Computed values

| formula | space group | system | theory | remark | result |
|---|---|---|---|---|---|
| NaHf(CN2)N | Cmme | - | r²SCAN, averaged at 300 K, over all directions | - | mean hole effective mass m_h* 0.85 m₀ |
| rhombohedral TlPb6BiNiSi6O21 | R3c, rhombohedral | temperature: 300, mass of: Tl, mass: 39.0 | Boltzmann equation in r²SCAN, with Tl's mass set to 39 | without scattering by spins | κ_L along b at 300 K (r2SCAN, phonon BTE, modified mass for one element) 0.60 W/m-K; κ_ph ∥ c (300 K, phonon BTE, DFT-r2SCAN, modified mass for one element) 0.91 W/m-K |
| orthorhombic caesium lead fluoride(100) | Amm2, orthorhombic | - | r²SCAN+rVV10 | - | E_surf 0.22 J/m^2 |
| In16O17 | Amm2 | - | DFT-r2SCAN | - | crystal density 6.01 g/cm³; E_hull (compound itself excluded from the hull) 34 meV atom⁻¹; cohesive energy 4.19 eV/atom |
| rhombohedral TlBa2NbO6 | R-3, rhombohedral | - | DFT-HSE06 | - | volume 14.8 Å³/atom |
| half-Heusler LiAlGe | - | - | DFT-r2SCAN | - | crystal density 3.33 g/cm³; E_hull (compound itself excluded from the hull) -153 meV atom⁻¹; cohesive energy 3.37 eV/atom |
| tetragonal ScTh4O4S5 | I4/mmm, tetragonal | - | DFT-r2SCAN | - | energy width ΔE of the transparent range above the lowest plasmon resonance 1.85 eV; width of the hyperbolic energy window 0.30 eV; chroma C* 5; CIELAB lightness 51; a* value -1; CIE b* -5 |
| Ge2Sb2Te3 | R-3m | - | DFT-r2SCAN | - | charge-current spin polarization P_j (majority spin positive) 0.00 %; lowest Drude plasma frequency in any crystal direction 5.50 eV; max. eigenvalue of the ω_p tensor 5.58 eV; electron mean free path–resistivity product λρ_0 12.5 10⁻¹⁶ Ω m²; ρλ along the best axis 11.7 10⁻¹⁶ Ω m²; resistivity × electron MFP, worst axis 12.9 10⁻¹⁶ Ω m² |
| NaSrS | P4/nmm | - | DFT-r2SCAN | - | energy width ΔE of the transparent range above the lowest plasmon resonance 0.00 eV; width of the hyperbolic energy window 0.88 eV; chroma C* 5; CIELAB lightness 52; a* value 5; CIE b* 0.0 |
| monoclinic Li5Ni4AlTi2O12(101) | C2, monoclinic | - | DFT-r2SCAN | - | E_surf 0.94 J/m^2 |
| hexagonal Cu3Sn2Sb(10-13) | P63/mmc, hexagonal | - | r²SCAN+rVV10 | - | work function φ 4.45 eV |
| cubic In3Br4 | Pm-3m, cubic | - | r²SCAN+rVV10 | - | heat of formation -0.67 eV/atom |